DFT results

DFT-HSE06 gives AlGa3In4Sb8 (Cm, no. 8) a calculated largest eigenvalue gap in the neighborhood of the Fermi level of 0.286 eV and a calculated occupied-unoccupied gap of 0.286 eV.

HSEsol predicts that a neutral vacant Al site (site 2 of 3) in Al3In2PSb4 (Imm2, no. 44) (50-atom cell) has a calculated largest eigenvalue gap in the neighborhood of the Fermi level of 0.732 eV and a maximum spin magnetic moment on a single atom of 0.042 μB.

DFT-HSE06 gives a neutral Tl vacancy in TlCdZrF7 (Cmcm) (40-atom cell) a calculated largest eigenvalue gap in the neighborhood of the Fermi level of 4.757 eV, a calculated occupied-unoccupied gap of 1.296 eV, a total magnetic moment per cell of 1 μB and a maximum spin magnetic moment on a single atom of 0.455 μB.

DFT-HSE06 gives Al3GaPSb3 (Amm2, no. 38) a calculated largest eigenvalue gap in the neighborhood of the Fermi level of 0.851 eV and a calculated occupied-unoccupied gap of 0.851 eV.